r²SCAN+rVV10 run on half-Heusler NaZnAs finished: average volume per atom = 20.1 Å^3/atom
r²SCAN+rVV10 run on Ca2AlSbN4 in I-4, no. 82 finished: computed band-gap energy = 2.70 eV
HSE06 hybrid DFT run on LiSbO3 in Fddd finished: computed band-gap energy = 4.79 eV
r²SCAN+rVV10 run on ZnO in F-43m finished: calculated density = 5.78 g/cm³, decomposition energy (negative if stable) = 9 meV atom⁻¹, atomisation energy per atom = 3.92 eV atom⁻¹ [experimental value: ZnO (P63mc): cohesive energy = 3.78 eV per atom (printed per chemical bond, four bonds per atom pair); ZnO (zincite, P63mc): density = 5.6 g/cm³ (synthetic)]
r2SCAN meta-GGA run on BaSeS in Cc, no. 9 finished: average volume per atom = 31.8 Å^3/atom
r²SCAN+rVV10 run on BaMgSiS4 in I-4, no. 82 finished: calculated density = 2.98 g/cm³, decomposition energy (negative if stable) = 64 meV atom⁻¹, atomisation energy per atom = 4.59 eV atom⁻¹
r²SCAN+rVV10 run on Ag2AuSbS3 in Cc, no. 9 finished: calculated density = 6.70 g/cm³, decomposition energy (negative if stable) = 7 meV atom⁻¹, atomisation energy per atom = 3.35 eV atom⁻¹
GGA-PBE run on CH2O2 in Pna21, no. 33 finished: calculated density = 1.22 g/cm³, decomposition energy (negative if stable) = 128 meV atom⁻¹, atomisation energy per atom = 4.64 eV atom⁻¹
r2SCAN meta-GGA run on NaPb2GdTe4 in I4/mmm finished: ΔH_f = -1.00 eV atom⁻¹
GGA-PBE run on TaNbO5 in P-1, no. 2 finished: average volume per atom = 12.4 Å^3/atom
GGA-PBE run on B20 FeGe in P213 finished: calculated density = 8.41 g/cm³, decomposition energy (negative if stable) = 38 meV atom⁻¹, atomisation energy per atom = 4.41 eV atom⁻¹, DOS(E_F) = 0.83 per eV per atom
BEEF-vdW run on AgTaS3 in Cmcm, no. 63 finished: total magnetic moment per atom = 0.00 μ_B/atom